DFT results

rev-vdW-DF2//r2SCAN+rVV10 run on amorphous MoO3 with 4.1 OH per nm² (a model of molybdenum's native oxide), carrying the product of O-H* + MoO2(acac)2 → O-MoO2(acac)* + Hacac, H2 adsorbed, 1.46 nm² cell (remark: not checked against measurements; one patch of a glass that a learned potential made; the precursor's own reaction is doubtful) finished: molecular ΔE_ads (negative for binding) = -0.09 eV
HSE06-D3(BJ)//r2SCAN+rVV10 run on amorphous SiO2 with 4.1 OH per nm², dicarbonyl(cyclopentadienyl)cobalt adsorbed on a full inhibitor layer of (dimethylamino)trimethylsilane (bound by SiMe3(NMe2) + H* → SiC3H9* + C2H7N; 2.8 per nm²), less one molecule per cell,, 1.45 nm² cell (remark: not checked against measurements; one patch of a glass that a learned potential made; the slab has a lower form) finished: molecular ΔE_ads (negative for binding) = -0.68 eV
rev-vdW-DF2//r2SCAN+rVV10 run on non-crystalline HfO2 with 6.7 surface OH groups per square nanometer, trimethylgallium adsorbed on a full inhibitor layer of butanethiol (bound by BuSH + OH* → C4H9S* + H2O; 3.3 per nm²), 1.19 nm² cell (remark: not checked against measurements; one patch of a glass that a learned potential made) finished: molecular ΔE_ads (negative for binding) = -0.83 eV
r2SCAN+rVV10 run on clean (100)-oriented TiN surface, (1,3-cyclohexadiene)(p-cymene)ruthenium adsorbed on a full inhibitor layer of acetic acid (bound by AcOH → C2H3O2* + ½ H2; 5.6 per nm²), 1.78 nm² cell (remark: not checked against measurements) finished: molecular ΔE_ads (negative for binding) = -0.68 eV
optB88-vdW//r2SCAN+rVV10 run on non-crystalline InGaZnO4 with 6.9 surface OH groups per square nanometer, bis(cyclopentadienyl)ruthenium adsorbed, 1.16 nm² cell (remark: not checked against measurements; one patch of a glass that a learned potential made; the slab has a lower form) finished: molecular ΔE_ads (negative for binding) = -1.07 eV
r2SCAN+rVV10 run on bare W(110), dichlorobis(cyclopentadienyl)hafnium adsorbed on a full inhibitor layer of butanethiol (bound by BuSH → C4H9S* + ½ H2; 6.1 per nm²), 1.48 nm² cell (remark: not checked against measurements) finished: molecular ΔE_ads (negative for binding) = -0.38 eV
rev-vdW-DF2//r2SCAN+rVV10 run on (0001)-oriented Ru with a (2×2) superstructure of hcp-bound O (one O per four surface Ru atoms), MoO2Cl2 adsorbed on a full inhibitor layer of (dimethylamino)trimethylsilane (bound by SiMe3(NMe2) → SiC3H9* + C2H6N*; 1.1 per nm²), 1.76 nm² cell (remark: not checked against measurements; its electronic state is in doubt; the inhibitors move aside, over an unknown barrier) finished: molecular ΔE_ads (negative for binding) = -1.27 eV
r2SCAN+rVV10 run on a-Si3N4 with an areal density of 4.3 per nm² for NH2 and 4.3 per nm² for NH, bis(ethylcyclopentadienyl)ruthenium adsorbed on a full inhibitor layer of pinacolborane (bound by HBpin + H* → BC6H12O2* + H2; 1.7 per nm²), 1.16 nm² cell (remark: not checked against measurements; one patch of a glass that a learned potential made; the slab has a lower form) finished: molecular ΔE_ads (negative for binding) = -0.74 eV
ωB97M-V//r2SCAN+rVV10 run on Si(100)-(2×1), with one H on each dimer atom, carrying the product of Mo(MeCp)(CO)2(NO) → Mo(MeCp)(CO)(NO)* + CO, H2 adsorbed, 1.18 nm² cell (remark: not checked against measurements) finished: molecular ΔE_ads (negative for binding) = -0.08 eV
optB88-vdW//r2SCAN+rVV10 run on Ge(100)-(2×1) with H-Ge-Ge-H surface dimers (one H per dimer atom), RuO4 adsorbed, 1.28 nm² cell (remark: not checked against measurements; an electron probably moves on adsorption) finished: molecular ΔE_ads (negative for binding) = -0.65 eV
rev-vdW-DF2//r2SCAN+rVV10 run on hydroxylated hexagonal La2O3(0001), with 10.0 OH per nm², MoCl5 adsorbed on a full inhibitor layer of butanethiol (bound by BuSH + OH* → C4H9S* + H2O; 5.8 per nm²), 1.20 nm² cell (remark: not checked against measurements; the slab has a lower form; the surface has many forms, and lower ones may exist) finished: molecular ΔE_ads (negative for binding) = -0.47 eV
RPBE//r2SCAN+rVV10 run on bare β-Mo2N(001), MoCl5 adsorbed, 1.44 nm² cell (remark: not checked against measurements; its electronic state is in doubt; r2SCAN+rVV10's magnetism here may be an artefact; the slab has a lower form) finished: molecular ΔE_ads (negative for binding) = -4.41 eV